First-principles data

| crystal | system | functional | remark | result |
|---|---|---|---|---|
| clean monoclinic ZrO2(-111) surface | F atom (bonded to C; one of 6 alike) of intact adsorbed octafluorocyclobutane, coverage 0.75 per nm² | PBEsol ΔSCF on r²SCAN+rVV10 geometries | its lab check passed, but had no case like this | EB(F 1s) (adsorbate-free surface E_vac = 0, calibrated to one experimental line) 694.28 eV |
| Ti3AlC(001)/a-HfO2/Ti3AlC(001) stack | added F atom (bonded to 1 Al at 1.95 Å and 2 Hf at 2.28 to 2.30 Å; 1.8 Å into the amorphous HfO2 from the electrode's outer plane) at F on O's site (1.8 Å into the amorphous HfO2 from the electrode's outer plane) in a stack | LAK ΔSCF on r²SCAN geometries | atoms' shifts narrowly missed their lab check; one small model of the interface; the stack's own moments are left out; the oxide's binding energies are probably too high | F 1s core-electron binding energy (CEBE) from the Fermi level, with one-line calibration to experiment 686.77 eV |
| bixbyite (Ia-3) In2O3 with a hydroxylated (111) face carrying bridging OH at an areal density of 3.4 nm⁻² | F atom (in F5Mo; bonded to Mo; accepting an H bond from O; one of 4 alike) of reacted MoF6 (split into F5MoO (with O from the slab, on In) and F (on In)), coverage 0.56 per nm² | PBEsol ΔSCF on r²SCAN+rVV10 geometries | its lab check passed, but had no case like this; other products may be lower; less sure, as electrons probably drifted into a level that the hole pulls down | EB(F 1s) (adsorbate-free surface E_vac = 0, calibrated to one experimental line) 689.91 eV |
| amorphous Si2N2O with 1.7 NH2, 3.4 OH and 3.4 NH per nm² | F atom (in CF2; bonded to C; one of 2 alike) of reacted CF2 (inserted into a surface Si-N bond), coverage 0.85 per nm² | HSE06 ΔSCF on r²SCAN+rVV10 geometries | its lab check passed, but had no case like this; one small patch, and a learned potential made the glass; the surface is metastable, as it has a lower form; other products may be lower | EB(F 1s) (adsorbate-free surface E_vac = 0, calibrated to one experimental line) 691.14 eV |